Calculated properties

## ThRu4P12 [Im-3]
r²SCAN results
√⟨u²⟩ per Cartesian component for Th at 298 K: 0.086 Å
√⟨u²⟩ per Cartesian component for Ru at 298 K: 0.047 Å
√⟨u²⟩ per Cartesian component for P at 298 K: 0.059 Å